Q: What does r2SCAN meta-GGA give for the (100) surface of TaNb2Mo5 in I4/mmm (11.2 Å film)?
A: The density of states within about 0.2 eV of the Fermi energy is 0.709 states/eV per atom.